DFT results

LDA run on C3 Hf3 N1 Ti1 in R3m, neutral C-site vacancy (site 2 of 3), supercell size: 32 atoms, reference: pure elements (remark: doubtful: it includes the strain energy of another functional's geometry) finished: formation energy = 1.65 eV
MACE-MPA-0 (machine-learned potential) run on Fe3Co2Ni in P4/mmm, neutral Co-on-Ni antisite, 24-atom cell, from the pure elements finished: formation energy = -0.29 eV